Calculated properties

With PBEsol ΔSCF on r2SCAN+rVV10 geometries, we obtain for a surface Ru atom (bonded to H and 9 Ru, and to C of the adsorbate; 0.1 Å above the adsorbate-free surface's top heavy atom) beside intact adsorbed HfCp2Cl2 on adsorbate-free Ru (0001) facet (θ = 0.99 nm⁻²) (remark: its lab check passed, but had no case like this; at best metastable, as a reacted form is lower) a Ru 3d5/2 core-electron binding energy (CEBE) from E_F on a scale anchored to one measured line of 279.78 eV and a ΔBE(Ru 3d5/2) vs. the substrate peak of -0.21 eV. Calculations on a surface Ru atom (bonded to 6 Al and 4 Ru, and to F of the adsorbate; level with the adsorbate-free surface's top heavy atom) beside reacted CF (split into C (on Al and Ru) and F (on Al and Ru)) on pristine RuAl(110) (θ = 1.00 nm⁻²) with r2SCAN ΔSCF on r2SCAN+rVV10 geometries (remark: its lab check passed, but had no case like this; its calibration, in a metal, may not carry over; other products may be lower) yield a Ru 3d5/2 core-electron binding energy (CEBE) from E_F on a scale anchored to one measured line of 278.51 eV.